MoSi2 (space group I4/mmm), randomly placed interstitial N atoms, 5.8 per 100 lattice sites | r²SCAN on PBEsol geometries | density of states at the Fermi level 0.093 states/(eV atom)
Rh (space group Fm-3m, No. 225), O atoms dispersed at random in the lattice interstices, 2.9 per 100 lattice sites | LDA on PBEsol geometries | density of states at the Fermi level 1.3 states/(eV atom)